Calculated properties

Crystal & Space group & Theory & Mean electron mass [m_e] \\
\hline
Sc3TaO7 & C2221 & HSE06 & 1.37 \\
La5AgS8 & F-43m & optB86b-vdW & 0.75 \\
ordered Cs$_{0.5}$K$_{1.5}$ZnSe$_2$ & Cm, #8 & PBEsol & 0.24 \\
MgRbAs$_3$O$_6$ & R3, #146 & r2SCAN+D3(BJ)-ATM & 0.97 \\